DFT results

formula  symmetry  case  functional  remark  result
D019 Ti3In  P63/mmc  -  PBEsol  doubtful: the average over energy may be far from the value at the Fermi level itself, and can even change the other way  density of states within about 0.4 eV of the Fermi energy 1.244 states/eV per atom
tetragonal Cd4SnS5 (cadmium tin sulfide)  I4/mmm  (001) surface plane, slab thickness = 13.6 Å  PBEsol  -  theoretical band gap Eg 0.00 eV